DFT (r2SCAN) run on HfAgKS3 (space group P21/m) finished: electron m* (∥ b) = 0.39 mₑ, me* at 7° from a = 1.4 mₑ, effective mass of electrons at an angle of 7° to the normal of the ab plane = 8.7 mₑ
r²SCAN+U+rVV10 run on Fe2SbBr8 (space group C2/m) finished: Fe 3d electron count per atom (filled states) = 6.2, VBM-referenced center of mass of the occupied Fe 3d partial DOS = -4.46 eV, Sb 5s electron count per atom (filled states) = 1.9, VBM-referenced center of mass of the occupied Sb 5s partial DOS = -8.36 eV, Sb 5p electron count per atom (filled states) = 2.2, Br 4p electron count per atom (filled states) = 5.4
DFT (r2SCAN) run on Pt5Pd2Rh (space group Fmmm) finished: average Bader charge of Rh = 0.31 e, average Bader charge of Pd = 0.12 e, average Bader charge of Pt = -0.11 e
r²SCAN+rVV10 run on SnIn4Se7 (space group Pc) finished: shortest In–Se distance = 2.53 Å, shortest Sn–Se distance = 2.77 Å
r²SCAN+rVV10 run on C18H42N4O4 (space group P-1) finished: elastic stiffness C44 = 14.4 GPa, elastic stiffness C55 = 6.5 GPa, elastic stiffness C66 = 9.5 GPa, elastic stiffness C14 = -8.8 GPa, elastic stiffness C15 = 3.8 GPa, elastic stiffness C16 = -6.4 GPa
DFT (r2SCAN) run on Zr6C2O (space group Pnnm) finished: average Bader charge of Zr = 1.02 e, average Bader charge of C = -2.32 e, average Bader charge of O = -1.50 e
DFT (r2SCAN) run on AlCo2 (space group Cmcm) finished: EFG Vzz (Al) = -0.51 ×10²¹ V/m², EFG asymmetry (Al) = 0.69, Al quadrupolar coupling magnitude = 1.82 MHz, highest nuclear quadrupole resonance frequency of aluminum = 0.507 MHz
r²SCAN+rVV10 run on ZnGeF4 (space group P-1) finished: E above hull = 76 meV per atom, E_coh per atom = 3.92 eV per atom, crystal density = 4.53 g/cm3
DFT (r2SCAN) run on IrTi6N4 (space group Cmcm) finished: plasma energy ħω_p = 3.22 eV, Fermi-surface rms average of vF = 2.97 ×10⁵ m/s, product of resistivity and mean free path = 15.4 ×10⁻¹⁶ Ω m², min. plasma freq. = 2.71 eV, ħω_p (max) = 3.70 eV, resistivity–mean free path product along the best axis = 12.6 ×10⁻¹⁶ Ω m²
DFT (r2SCAN) run on Ca2Au15Sb2 (space group R-3m) finished: absorptive part of the interband relative permittivity at 3 eV = 8.8, absorptive part of the interband relative permittivity at 5 eV = 5.3
DFT (r2SCAN) run on MoTiC2 (space group R3m) finished: reflectance (λ = 450 nm) = 48 %, reflectance (λ = 550 nm) = 54 %, reflectance (λ = 633 nm) = 61 %, reflectance (λ = 650 nm) = 61 %
DFT (r2SCAN) run on Al5GaNi6 (space group Cmmm) finished: plasma energy ħω_p = 6.70 eV, Fermi-surface rms average of vF = 7.16 ×10⁵ m/s, product of resistivity and mean free path = 8.09 ×10⁻¹⁶ Ω m², min. plasma freq. = 6.62 eV, ħω_p (max) = 6.83 eV, resistivity–mean free path product along the best axis = 7.93 ×10⁻¹⁶ Ω m²
DFT (r2SCAN) run on SrGeIrO5 (space group C2/c) finished: Ge 4s electron count per atom (filled states) = 0.5, DOS-weighted average of E − EF over occupied Ge 4s states = -8.99 eV, Ge 4p electron count per atom (filled states) = 1.0, DOS-weighted average of E − EF over occupied Ge 4p states = -5.93 eV, Ir 5d electron count per atom (filled states) = 6.7, DOS-weighted average of E − EF over occupied Ir 5d states = -3.39 eV
DFT (r2SCAN) run on RhAgCs2Br6 (space group Fm-3m) finished: r2SCAN gap without SOC = 0.62 eV
DFT (r2SCAN) run on Ru2Hg2O7 (space group Fd-3m) finished: Pugh ratio (K/G) = 2.20, longitudinal wave speed cL = 5.74 km s⁻¹, transverse sound velocity = 3.05 km s⁻¹, average elastic wave velocity vm = 3.41 km s⁻¹, Debye temperature θD = 442 K, κL,min = 1.2 W/mK
r²SCAN+rVV10 run on Mo3Te2Se4 (space group P3m1) finished: crystal density = 6.92 g/cm3